First-principles data

a-GaZnO (Ga:Zn = 2:1), Ga atom (bonded to 4 O at 1.79 to 1.89 Å) (the lower in coupling of 2 such), defect-free, melt-quenched sample 3 by r2SCAN (remark: such values missed their lab check; a learned potential made the glass; the sign means little, as η is near 1) -> ⁷¹Ga quadrupole coupling C_Q (eQV_zz/h) -21.3 MHz, asymmetry η_Q of the quadrupole coupling tensor 0.94
bixbyite yttrium oxide, O-Hf pair (O_i–Hf_Y), lowest formation energy configuration for each q by HSE06 (remark: not checked against measurements) -> P_min (q = +1, E_F at VBM), lowest principal value of the elastic dipole tensor P_ij (P > 0 for expansion) -6.3 eV, intermediate principal value of the elastic dipole tensor (positive = expansive) for charge state +1, Fermi level at the VBM 1.3 eV, largest elastic dipole eigenvalue at charge +1, Fermi energy at the valence-band maximum (positive if the lattice expands) 5.2 eV